GaY₆Sb₂ (P6̄2m) by PET-OMat-S (machine-learned potential) → elastic constant C44 43.59 GPa, Poisson's ratio (Hill average) 0.274, longitudinal speed of sound in a polycrystal 4.250 km/s, transverse speed of sound in a polycrystal 2.373 km/s, elastic Debye temperature 259.2 K
FeMn₄Ta₅ (P4/mmm), (110) surface plane, 4.3 Å thin film by GGA-PBEsol → work function 4.54 eV
MoW₂Nb₂Ta (Cmmm), (010) surface plane, 11.4 Å thin film by HSE → density of states within about 0.2 eV of the Fermi level 0.638 states/eV per atom
Ni₄PtFe₂ (Cm), (010) surface plane, 6.4 Å thin film by r²SCAN → surface energy 2.29 J/m2
Au₄TiMg, thin (010)-oriented layer, ~9 Å slab cut parallel to {001} of the tetragonal parent structure, with Hg occupying the outermost Au sites by GGA-PBEsol → computed band gap 0.00 eV
ScY₃Ca₄Te₈ (R3̄m), neutral calcium-on-tellurium antisite (next to 3 Ca, 1 Sc and 2 Y), supercell size: 32 atoms, reference: pure elements by GGA-PBEsol → defect formation energy 4.72 eV
TiHf₃S₅Se₃ (Cm), selenium-site antimony (next to 2 Hf and 1 Ti), 1/9 substitution by r²SCAN+D3(BJ) (remark: doubtful) → substitution energy 2.72 eV
LaScPtNiZn4 (Amm2) by GGA-PBEsol → energy of formation -0.48 eV/atom
SnGaAg₂Ba (P4/nmm), (100) surface plane, 4.7 Å thin film by r²SCAN → work function 3.26 eV
NiTaTi₂ (P4/mmm) by MACE-MPA-0 (machine-learned potential) (remark: doubtful: it relaxed to a cell whose proportions differ from the given one's by over 8%) → shear modulus (Hill average) 36.46 GPa, Young's modulus (Hill average) 101.3 GPa, elastic constant C11 193.7 GPa, elastic constant C12 133.9 GPa, elastic constant C13 135.6 GPa, elastic constant C33 179.6 GPa
Al₆Co₅Ru (Cmmm), (010) surface plane, 18.1 Å thin film by SevenNet-0 (machine-learned potential) → surface energy 2.15 J/m2
Ta2Ru3 (I4/mmm) by DFT-LDA → density of states within about 0.4 eV of the Fermi level 0.707 states/eV per atom
NaGeSb (P6₃mc), (101̄0) surface plane, 13.9 Å thin film by GGA-PBEsol → mean distance to the nearest neighbour 2.826 Å, distance between the film's outermost nuclei 13.48 Å, shortest distance between two atoms 2.649 Å
Al₂Zn₂Ca (I4/mmm), neutral calcium vacancy defect, supercell size: 25 atoms by r²SCAN → mean outward shift of the defect site's first shell of neighbours -0.015 Å, largest shift of a host atom 0.038 Å
InScMgS₄ (Imma), sulfur-site arsenic (next to 1 In, 2 Mg and 1 Sc), 1/16 substitution by HLE17 → net spin moment of the cell 1 μB, largest spin moment on one atom 0.414 μB
ZnCoZr (P6̄2m), (101̄0) surface plane, 11.7 Å thin film by HSE → computed band gap 0.00 eV